Calculations on orthorhombic ScNi₄Pb [Cmmm, orthorhombic] with hybrid DFT (HSE06) yield a Debye temperature from elastic constants of 322.7 K. Calculations on Ag4SrPbO4 [C2] with MACE-MPA-0 (machine-learned potential) yield a Debye temperature from elastic constants of 159.4 K. With vdW-DF2, we obtain for monoclinic Cs₂SnCl₄Br₂ [C2/m, monoclinic] a Debye temperature from elastic constants of 132.4 K. Calculations on triclinic CoHgC₄N₄Se₃S [P1, triclinic] with DFT (PBEsol) yield a Debye temperature from elastic constants of 118.3 K. Calculations on tetragonal CsLi₂TeBr [I4mm, tetragonal] with DFT (PBEsol) yield a Debye temperature from elastic constants of 156.0 K. With LDA+SOC, we obtain for tetragonal CaMgPH [P4/nmm, tetragonal] a Debye temperature from elastic constants of 488.3 K. Calculations on orthorhombic ordered Cs₀.₂₅K₀.₅Li₀.₂₅Cl [Cmmm, orthorhombic] with HISS+SOC yield a Debye temperature from elastic constants of 179.0 K. With DFT (PBEsol), we obtain for orthorhombic iron tetraboride (FeB₄) [Pnnm, orthorhombic] a Debye temperature from elastic constants of 1115 K. With DFT (PBEsol), we obtain for SnSiO4 [P2/c] a Debye temperature from elastic constants of 703.5 K. With DFT (PBEsol), we obtain for rhombohedral ScZn₃AlO₆ [R3m, rhombohedral] a Debye temperature from elastic constants of 510.2 K. Calculations on monoclinic MgGa₂Se₂Te₂ [C2, monoclinic] with MACE-MPA-0 (machine-learned potential) yield a Debye temperature from elastic constants of 203.5 K. With DFT (PBEsol), we obtain for orthorhombic BaPb₃S₄ [Cmmm, orthorhombic] a Debye temperature from elastic constants of 226.1 K. With DFT (r2SCAN), we obtain for orthorhombic Zr₂ZnGa₅ [Cmmm, orthorhombic] a Debye temperature from elastic constants of 412.5 K. Calculations on orthorhombic HfGe₃Zr₄N₂ [Fmmm, orthorhombic] with DFT (PBEsol) yield a Debye temperature from elastic constants of 323.3 K. With DFT (r2SCAN), we obtain for monoclinic zirconium(IV) telluride (ZrTe₂) [P2₁/m, monoclinic] a Debye temperature from elastic constants of 207.5 K. With PET-OMAD-S (machine-learned potential), we obtain for orthorhombic Zn₃Ta₂O₈ [Cmce, orthorhombic] a Debye temperature from elastic constants of 388.0 K. Calculations on tetragonal HfIrRhSn [I4̄m2, tetragonal] with DFT (PBEsol) yield a Debye temperature from elastic constants of 300.1 K. Calculations on tetragonal ScRh₂Cu [P4/mmm, tetragonal] with DFT (PBEsol) yield a Debye temperature from elastic constants of 383.8 K. Calculations on SrN3Cl [P21/m] with N12 yield a Debye temperature from elastic constants of 341.4 K. Calculations on orthorhombic Sr₃Zn₄ [Immm, orthorhombic] with DFT (PBEsol) yield a Debye temperature from elastic constants of 180.5 K. With DFT (PBEsol), we obtain for rhombohedral In₄BP₂As₃ [R3m, rhombohedral] a Debye temperature from elastic constants of 268.1 K. With DFT (PBEsol), we obtain for LiAg3I4 [I-42m] a Debye temperature from elastic constants of 110.0 K. Calculations on tetragonal La₂PtAg [P4/mmm, tetragonal] with DFT (PBEsol) yield a Debye temperature from elastic constants of 131.6 K. Calculations on cubic Ti₂NbZn [Fm3̄m, cubic] with DFT (PBEsol) yield a Debye temperature from elastic constants of 326.1 K.